DFT results

Q: What does r2SCAN give for Mo2Al in I4/mmm?
A: The formation energy per atom is -0.17 eV/atom.

Q: What does LDA give for Sc$_{2}$BN$_{3}$ in P$\bar{3}$m1?
A: The formation energy per atom is -1.14 eV/atom.

Task: estimate the SevenNet-l3i5 (machine-learned potential) result for L12 TiNi$_{3}$.
Answer: formation energy per atom -0.48 eV/atom
Measurements on TiNi3 (hexagonal, P63/mmc) find a formation enthalpy of -33.5 kcal/mol (298 K).

Q: What does r2SCAN+rVV10 give for ordered Sn$_{0.5}$Ge$_{1.5}$SiN$_{4}$ in Pm (remark: doubtful: it includes the strain energy of another functional's geometry)?
A: The formation energy per atom is -0.48 eV/atom.

Task: estimate the PBE result for WMo3Te8 in P-6m2 (remark: doubtful: it includes the strain energy of another functional's geometry).
Answer: formation energy per atom -0.15 eV/atom

Q: What does r2SCAN+rVV10 give for Co$_{3}$PtSi$_{4}$ in R3?
A: The formation energy per atom is -0.42 eV/atom.

Task: estimate the WC result for CaIrO3-type Ga2O3 in Cmcm (remark: doubtful: the pseudopotential, basis or grid may have caused an error).
Answer: formation energy per atom -1.71 eV/atom
Measurements on Ga2O3 (β, monoclinic, C2/m) find a formation enthalpy of -1089.1 kJ/mol.

Q: What does MACE-MPA-0 (machine-learned potential) give for W$_{2}$MoN$_{3}$ in R32 (R32-ordered, unlike-pair fraction 58%)?
A: The formation energy per atom is -0.31 eV/atom.

Task: estimate the rev-vdW-DF2 result for Pt$_{3}$PdGe$_{2}$Si$_{2}$ in Pm (remark: doubtful: it includes the strain energy of another functional's geometry).
Answer: formation energy per atom -0.47 eV/atom

Task: estimate the PBE result for Co$_{2}$AgTi in P$\bar{6}$m2.
Answer: formation energy per atom 0.17 eV/atom

Task: estimate the PBEsol result for InB$_{3}$O$_{6}$ in C2 (remark: doubtful: it includes the strain energy of another functional's geometry).
Answer: formation energy per atom -2.24 eV/atom

Task: estimate the PET-OMat-S (machine-learned potential) result for Cd3MgSe4 in Cmmm.
Answer: formation energy per atom -0.65 eV/atom

Q: What does PBEsol give for Al$_{6}$P$_{5}$As in P3m1?
A: The formation energy per atom is -0.55 eV/atom.

Task: estimate the r2SCAN result for AuInO2 in P63/mmc (remark: doubtful: it includes the strain energy of another functional's geometry).
Answer: formation energy per atom -1.20 eV/atom

Q: What does MACE-MPA-0 (machine-learned potential) give for Li2PdO2 in C2?
A: The formation energy per atom is -1.35 eV/atom.

Q: What does PBEsol give for ScInGaN$_{3}$ in P$\bar{3}$m1 (remark: doubtful: it includes the strain energy of another functional's geometry)?
A: The formation energy per atom is -0.68 eV/atom.